{"formula": "CaFeCoSi₂ (calcium iron cobalt silicide)", "sg": "#119", "xc": "r2SCAN", "plasma frequency ωp [eV]": 2.30, "square root of the mean-square Fermi velocity [×10⁵ m/s]": 2.52, "figure of merit ρ0λ [×10⁻¹⁶ Ω m²]": 25.3, "smallest principal plasma frequency [eV]": 1.98, "maximum Drude plasma frequency [eV]": 2.44, "resistivity–mean free path product along the best axis [×10⁻¹⁶ Ω m²]": 22.9}
{"formula": "YPt₂Ge₂ (yttrium platinum germanide)", "sg": "#129", "xc": "r2SCAN", "intensity reflection coefficient at 450 nm [%]": 40, "intensity reflection coefficient at 550 nm [%]": 44, "intensity reflection coefficient at 633 nm [%]": 56, "intensity reflection coefficient at 650 nm [%]": 56}
{"formula": "C₃₀H₂₄N₆", "sg": "#2", "xc": "r²SCAN+rVV10", "effective mass of electrons along the crystallographic a axis [m_e]": 1.4, "conduction-band effective mass at 16° from the normal to the (001) plane [m_e]": 34}
{"formula": "Pd-Cu-Al compound Pd₁₂Cu₆Al", "sg": "#148", "xc": "r2SCAN", "V/N [Å3/atom]": 13.8}
{"formula": "VSb₃(PO₄)₄", "sg": "#6", "xc": "r²SCAN+U", "electron DOS mass mde [m_e]": 6.5, "electron effective density of states (Nc) at 300 K [cm^-3]": 4.2e+20, "spacing of the two lowest conduction bands in the spin channel of the CBM [eV]": 1.13, "spin splitting between the conduction band edges [eV]": 1.23, "valence-band hole effective mass [m_e]": 1.5, "DOS effective mass m*_DOS (holes) [m_e]": 2.9}
{"formula": "V2FePt", "sg": "P4/mmm", "xc": "r2SCAN", "minimum V–Fe interatomic distance [Å]": 2.68, "minimum V–Pt interatomic distance [Å]": 2.68}
{"formula": "CrZrF6", "sg": "I4/mmm", "xc": "r²SCAN+U", "in-plane electron effective mass m*ab [m_e]": 1.2}
{"formula": "ordered Na₀.₅Li₀.₅BaH₃", "sg": "#225", "xc": "r2SCAN", "average Na Bader charge [e]": 0.79, "average Li Bader charge [e]": 0.87, "average Ba Bader charge [e]": 1.41, "average H Bader charge [e]": -0.75}
{"formula": "K3CeTa2O9", "sg": "P-3m1", "xc": "r2SCAN", "5d-projected local density of states at the Fermi level per eV per cerium atom": 0.004, "4f-projected local density of states at the Fermi level per eV per cerium atom": 0.059, "5d-projected local density of states at the Fermi level per eV per tantalum atom": 0.003, "2p-projected local density of states at the Fermi level per eV per oxygen atom": 0.56}
{"formula": "Ti-Al compound TiAl₅", "sg": "#182", "xc": "r2SCAN", "n(Ti 3d) per atom summed over filled states": 3.1, "band center ε_3d − EF of occupied Ti states [eV]": -1.32, "n(Al 3p) per atom summed over filled states": 2.1, "band center ε_3p − EF of occupied Al states [eV]": -3.92}
{"formula": "Y5Ag", "sg": "P4/mmm", "xc": "r2SCAN", "ε2^inter(3 eV)": 9.6, "ε2^inter(5 eV)": 4.1}
{"formula": "C₁₀H₁₈O₄Pb", "sg": "#2", "xc": "r²SCAN+rVV10 shifted to the HSE06 gap", "energy at which direct absorption first reaches 1 per micrometre [eV]": 5.77, "computed E_onset − Eg [eV]": 0.20, "energy at which direct absorption first reaches 10 per micrometre [eV]": 5.93, "α_dir(589 nm) [per μm]": 0.00, "ideal PCE at 0.5 μm absorber thickness (direct transitions only) [%]": 0.0}